## HF2⁻-induced splitting of the Si–N bond of the water-solvated silicon nitride cluster SiF3-NHSiH3, 6 further explicit waters, etchant at 1 mol/L, an alternative to the lowest path found, associative path
r2SCAN-D4/SMD//B3LYP-D4 results
remark: this method missed its lab check; the vibrations don't confirm a saddle; ωB97M-V's Si-N barriers are far below those from measured etch rates
maximum Gibbs energy rise from the reactants or any minimum to a later transition state at 25 °C: 35.8 kJ mol⁻¹

## reaction in which H2O2 oxidises the Ge–Ge bond of the germanium model fragment GeH2(GeH3)-GeH3 in an aqueous medium, 1 further explicit water, etchant at 1 mol/L, one-step oxidation
LC-ωPBE-D3(BJ)/SMD//B3LYP-D4 results
remark: this method missed its lab check; ωB97M-V's barriers for Ge and SiGe are far above those from measured etch rates
maximum Gibbs energy rise from the reactants or any minimum to a later transition state at 25 °C: 204.9 kJ mol⁻¹
lg(k/s⁻¹) per bond from Eyring theory at 25 °C and c(etchant) = 1 mol/L: -23.1

## aqueous Si(SiH3)3–Cl + F⁻ reaction (Si–Cl scission, cluster model of Si after halogen etching), 6 further explicit waters, etchant at 1 mol/L, associative path
r2SCAN-D4/SMD//B3LYP-D4 results
remark: this method missed its lab check; rough, as its top isn't a saddle
maximum Gibbs energy rise from the reactants or any minimum to a later transition state at 25 °C: 25.1 kJ mol⁻¹
lg(k/s⁻¹) per bond from Eyring theory at 25 °C and c(etchant) = 1 mol/L: 8.4

## oxidative attack of aqueous ClO⁻ on the Ge–H bond of GeH3-H, 3 further explicit waters, etchant at 1 mol/L, one-step oxidation
ωB97M-V/SMD//B3LYP-D4 results
remark: this method missed its lab check; B3LYP-D4 and ωB97M-V disagree, so the saddle may be misplaced; only the oxidant's O transfer was searched, and its Cl transfer may be much faster; ωB97M-V's barriers for Ge and SiGe are far above those from measured etch rates
maximum Gibbs energy rise from the reactants or any minimum to a later transition state at 25 °C: 134.8 kJ mol⁻¹
lg(k/s⁻¹) per bond from Eyring theory at 25 °C and c(etchant) = 1 mol/L: -10.8
log_10 of the per-bond second-order Eyring rate constant (M⁻¹ s⁻¹) at 25 °C in the dilute limit: -10.8